Computed values

Compound & Symmetry & Theory & Result \\
\hline
ScIr2Zn & P4/mmm & r2SCAN & Vzz(Sc) 0.32 ×10²¹ V/m²; Sc-site field-gradient asymmetry parameter 0.00; magnitude of the Sc quadrupole coupling constant 1.72 MHz; frequency of the uppermost Sc NQR line 0.369 MHz; Vzz(Zn) -0.42 ×10²¹ V/m²; Zn-site field-gradient asymmetry parameter 0.00 \\
Ca3UP4 & P2/c & r2SCAN & Vzz(U) -7.52 ×10²¹ V/m²; U-site field-gradient asymmetry parameter 1 \\
SnNbSe2 & P63/mmc & r2SCAN & Vzz(Sn) 12.9 ×10²¹ V/m²; Sn-site field-gradient asymmetry parameter 0.00; Vzz(Nb) -4.68 ×10²¹ V/m²; Nb-site field-gradient asymmetry parameter 0.00; magnitude of the Nb quadrupole coupling constant 36.2 MHz; frequency of the uppermost Nb NQR line 6.03 MHz \\
ZrFe4In & F-43m & r2SCAN & Vzz(Zr) 0.00 ×10²¹ V/m²; Vzz(Fe) -7.99 ×10²¹ V/m²; Fe-site field-gradient asymmetry parameter 0.00; Vzz(In) 0.00 ×10²¹ V/m² \\
SrAg2SiSe2S2 & C2 & r2SCAN & Vzz(Sr) -3.24 ×10²¹ V/m²; Sr-site field-gradient asymmetry parameter 0.43; magnitude of the Sr quadrupole coupling constant 23.9 MHz; frequency of the uppermost Sr NQR line 3.92 MHz; Vzz(Si) -1.17 ×10²¹ V/m²; Si-site field-gradient asymmetry parameter 0.07 \\
Na3Sc3PuS8 & R-3m & r2SCAN & Vzz(Na) -0.27 ×10²¹ V/m²; Na-site field-gradient asymmetry parameter 0.37; magnitude of the Na quadrupole coupling constant 0.686 MHz; frequency of the uppermost Na NQR line 0.351 MHz; Vzz(Sc) 0.72 ×10²¹ V/m²; Sc-site field-gradient asymmetry parameter 0.04 \\
C4H14Br4N2Sn & P21/c & r2SCAN+rVV10 & Vzz(N) -3.92 ×10²¹ V/m²; N-site field-gradient asymmetry parameter 0.46; magnitude of the N quadrupole coupling constant 1.94 MHz; frequency of the uppermost N NQR line 1.68 MHz; Vzz(Sn) 3.41 ×10²¹ V/m²; Sn-site field-gradient asymmetry parameter 0.59 \\
NaAmNb4O12 & I4/mmm & r2SCAN & Vzz(Na) 0.052 ×10²¹ V/m²; Na-site field-gradient asymmetry parameter 0.00; magnitude of the Na quadrupole coupling constant 0.130 MHz; frequency of the uppermost Na NQR line 0.065 MHz; Vzz(Nb) 4.06 ×10²¹ V/m²; Nb-site field-gradient asymmetry parameter 0.70 \\
Mg3Rh2Ag2 & Cmmm & r2SCAN & Vzz(Rh) 2.10 ×10²¹ V/m²; Rh-site field-gradient asymmetry parameter 0.33; Vzz(Ag) -6.17 ×10²¹ V/m²; Ag-site field-gradient asymmetry parameter 0.76 \\
Zr3Ga2 & P4/mbm & r2SCAN & Vzz(Ga) -3.38 ×10²¹ V/m²; Ga-site field-gradient asymmetry parameter 0.33; magnitude of the Ga quadrupole coupling constant 14.0 MHz; frequency of the uppermost Ga NQR line 7.12 MHz \\
ZrTi2Ni2Pd2As4 & Pm & r2SCAN & Vzz(Zr) -3.22 ×10²¹ V/m²; Zr-site field-gradient asymmetry parameter 0.11; magnitude of the Zr quadrupole coupling constant 13.7 MHz; frequency of the uppermost Zr NQR line 4.10 MHz \\
U2Ni2In & P4/mbm & r2SCAN & Vzz(Ni) 5.90 ×10²¹ V/m²; Ni-site field-gradient asymmetry parameter 0.16; magnitude of the Ni quadrupole coupling constant 23.1 MHz; frequency of the uppermost Ni NQR line 11.6 MHz; Vzz(In) 5.46 ×10²¹ V/m²; In-site field-gradient asymmetry parameter 0.00 \\